HSE06 on r2SCAN+rVV10 geometries gives Mg+Ti co-substituted GaN in the zinc blende structure (cation site fractions: Mg 4.17%, Ti 4.17%) (relaxed lattice parameters and positions (zero stress), one Ga44Mg2Ti2N48 SQS, no configurational averaging) (remark: not checked against measurements) a valence-band maximum relative to that of the wurtzite phase, aligned at the anions of 0.23 eV and a lowest unoccupied level relative to that of the wurtzite phase, aligned at the anions of -0.19 eV. rev-vdW-DF2//r2SCAN+rVV10 predicts that (cyclopentadienyl)tris(dimethylamido)zirconium adsorbed on clean W(110) surface (simulation cell cross-section 1.13 nm²) (remark: this method missed its lab check on desorption; crowded by its periodic images; the adsorbed molecule has a nearly broken bond) has an adsorption energy for molecular (undissociated) adsorption, negative if favorable of -3.67 eV. RPBE on r2SCAN geometries predicts that the Mg primary knock-on atom (PKA) in MgO (magnesia) [Fm-3m] (PKA coordinated by 6 O, 184-atom supercell, 0 K, recoil direction [0.39 -0.47 -1], 32° from the direction to a bonded neighbor, impact parameter 1.1 Å with the O atom 1.8 Å ahead, single trajectory, PKA energy 61.6 eV) (remark: not checked against measurements) has a stored defect energy after relaxation of 9.71 eV. a mean-field microkinetic model on RPBE//rev-vdW-DF2 (worse than guessing on published processes) predicts that thermal ALD of Mo on Mo(110) from MoOCl4, then B2H6 (doses: 10 Pa for 2 s then 100 Pa for 10 s, with 5 s purges) (remark: this model missed its lab check; saturation is unsure, as dense layers rebuild the surface; no growth of Mo, with solid B favoured; that may be false, as this functional puts deposition too far uphill) has a net per-cycle Mo growth at 400 °C of 0.00 atoms/nm². r2SCAN ΔSCF on r2SCAN+rVV10 geometries gives a surface O atom (bonded to Si; accepting an H bond from N, accepting an H bond from O; 0.4 Å below the adsorbate-free surface's top heavy atom) beside reacted Al(NMe2)3 (turned into C6H20AlN3 (with H2 from the slab, on O)) on amorphous SiO2 with 4.1 OH groups/nm² (adsorption density 0.69 nm⁻²) (remark: its lab check passed, but had no case like this; one small patch, and a learned potential made the glass; the surface is metastable, as it has a lower form; other products may be lower) an O 1s core ionization energy (relative to the vacuum level of the surface with no adsorbate, calibrated using one experimental peak) of 535.66 eV, a XPS chemical shift of O 1s from the substrate component of -2.55 eV, an O 1s core-level shift excluding final-state screening, relative to the same line of the substrate of -2.05 eV and a final-state component of the O 1s CLS (referenced to the substrate line) of -0.50 eV. r2SCAN predicts that an O atom (bonded to 1 In and 2 Zn at 1.91 to 2.07 Å) in amorphous In-Zn-O with In:Zn = 1:2 (defect-free, melt-quenched sample 1) (remark: such values missed their lab check; a learned potential made the glass) has a ¹⁷O quadrupolar coupling constant C_Q of 3.74 MHz and an EFG asymmetry parameter η of 0.44. rev-vdW-DF2 gives adsorbed Zn(C2H5) on Ni(111) (remark: this method missed its lab check) an energy of formation from Zn(s), CH4(g) and H2(g) of 0.63 eV. PBEsol gives Pca2₁ Hf0.5Zr0.5O2 with 3.12% Al on cation sites and 1.56% F on anion sites (stress-free, one Zr16Hf15AlO63F SQS, monodomain, 1 = long axis, 3 = polarization direction with fluorite as the nonpolar reference) (remark: not checked against measurements) an elastic tensor component C11 of 355 GPa, an elastic tensor component C22 of 380 GPa, an elastic tensor component C33 of 374 GPa, an elastic tensor component C23 of 128 GPa, an elastic tensor component C13 of 107 GPa and an elastic tensor component C12 of 138 GPa. r2SCAN+rVV10 gives one Rh atom on a free-standing h-BN sheet, one layer thick, with a 21.8° grain boundary built from 5-7 dislocation cores with B-B bonds (remark: not checked against measurements) a top-to-bottom penetration barrier (Eb) from the as-landed adsorbed state of 3.21 eV and an activation energy for passing through the sheet from below, starting from the landing site of 2.65 eV. r2SCAN ΔSCF on r2SCAN+rVV10 geometries gives a C atom (bonded to 3 H and C; one of 4 alike) of intact adsorbed Hf(OEt)4 on hydroxylated alpha-phase Al2O3 (0001) with 15.3 × 10¹⁴ bridging OH groups per cm² (adsorption density 0.73 nm⁻²) (remark: not checked against measurements) a core-level C 1s binding-energy shift (relative to C bonded to 3 H and C in gaseous Hf(OEt)4) of -0.81 eV, an initial-state part of the C 1s shift (relative to C bonded to 3 H and C in gaseous Hf(OEt)4) of 0.02 eV and a final-state (screening) part of the C 1s shift (relative to C bonded to 3 H and C in gaseous Hf(OEt)4) of -0.83 eV. PBEsol gives a random distribution of Al on the Ta sublattice of Al3Ta (tantalum trialuminide) [I4/mmm] (D0_22 phase, defects on 25% of Ta sites, or 6.2 per 100 total sites) a g(EF), electronic density of states per atom at the Fermi level of 0.30 states/(eV atom). PBEsol + Boltzmann transport with a constant mean free path gives Ba2 Ge4 Ir4 Mg1 [Cmcm] (geometry optimized at the r²SCAN level, axis convention b < a < c) (remark: the same calculation in r2SCAN missed its lab check; so anisotropic that a polycrystal's value can lie far from the mean) an apparent carrier concentration from the magnitude of the mean Hall coefficient at 295 K of 0.748 ×10²² cm⁻³ and a μ_Hall/ℓ (T = 295 K, MFP ℓ in nm) of 2.47 cm² V⁻¹ s⁻¹.